Computed values

crystal & case & method & remark & result \\
\hline
adsorbed Co cluster of size n = 3 on Si(111) whose top Si atoms each carry one H & lowest energy found, reactions with the surface allowed & r2SCAN+rVV10 & this method missed its lab check; it reacts with the surface, and a lower structure may well be missing; the reference is hcp Co, though this method puts fcc lower & energy per atom above the bulk-metal reference 1.35 eV \\
3-atom ruthenium nucleus on the clean monoclinic HfO2(-111) surface & lowest total energy among the structures sampled, no cluster-surface reaction & rev-vdW-DF2 & the same calculation in r2SCAN+rVV10 missed its lab check; the flat form isn't level & energy per atom above the bulk-metal reference 3.02 eV; E_bind per atom, free-atom reference (positive = stable) 4.14 eV \\
Co_3 on NH-terminated TiN(111), NH filling every site of the next N layer & lowest total energy among the structures sampled, no cluster-surface reaction & r2SCAN+rVV10 & this method missed its lab check; an idealized termination; the reference is hcp Co, though this method puts fcc lower & energy per atom above the bulk-metal reference 1.52 eV \\
cluster of 4 Ni atoms on α-cristobalite SiO2(101) with 4.9 surface F per nm² & lowest total energy among the structures sampled, no cluster-surface reaction & r2SCAN+rVV10 & this method missed its lab check & energy per atom above the bulk-metal reference 2.56 eV; E_bind per atom, free-atom reference (positive = stable) 2.29 eV \\